According to r²SCAN+D3(BJ), Hf₄TaNbSe₆Te₆ (space group P1) has a ΔEf of -1.04 eV per atom.
At the r2SCAN level, NbW4AlN6 (space group P3m1) shows a ΔEf of -0.43 eV per atom.
At the DD-RSH-CAM level, F-site O (O(F)) in rhombohedral AlF₃ (1 in every 24 substituted) (remark: doubtful) shows a calculated largest energy gap near the Fermi level of 9.938 eV. Measurements on undoped AlF3 (R-3c) find a band gap of 11.0 eV (approximate value).
At the HSE06 level, Si-site Na (Na(Si)) (site 6 of 7) in 21R-SiC (3.57% Na-doped) shows a calculated occupied-unoccupied gap of 1.118 eV, a total magnetization of the cell of 1 μB and a largest on-site spin moment of 0.253 μB.
At the r²SCAN+D3(BJ)-ATM level, a neutral vacancy on the Ga sublattice (V(Ga)) in Ti₅InGa₂ (space group I4/mcm) (32-atom supercell, referenced to the pure elements) shows a ΔEf of 2.57 eV.
At the N12-SX level, a slab model of the (110) surface of LiCl (thickness of about 12 Å, with substitution of the outermost Li by Ag) shows a calculated band gap of 3.23 eV.
According to TM, neutral interstitial Pd (Pdᵢ) in La₂Pd₆Sn (space group P-3) (27-atom supercell, referenced to the pure elements) (remark: doubtful: it includes the strain energy of another functional's geometry) has a ΔEf of 0.93 eV.
At the PET-OMat-S (machine-learned potential) level, a neutral Ir-on-Pd antisite (Ir(Pd)) in IrRhPd (space group P-3m1) (54-atom supercell, referenced to the pure elements) shows a ΔEf of 0.33 eV.
According to LDA, a (001)-oriented NiAu₆Cu₅ surface (space group Immm) (11.9 Å thick film) has a density of electronic states g(E) within roughly 0.2 eV on either side of the Fermi level of 0.372 states/eV per atom.
According to r²SCAN+D3(BJ), the (001) surface of AuAsTe (space group C2/m) (19.7 Å film) has a density of electronic states g(E) within roughly 0.2 eV on either side of the Fermi level of 0.231 states/eV per atom.
At the HSE06 level, CaCu₂GeS₄ (space group I-42m) shows an atomic volume of 20.8 Å³/atom.
At the r2SCAN level, a neutral vacancy on the Pt sublattice (V(Pt)) (site 4 of 5) in MoFePt₁₄ (space group P4/mmm) (32-site supercell) shows a mean radial displacement of the defect's first coordination shell (positive outward) of -0.074 Å and a largest host-atom relaxation distance of 0.087 Å.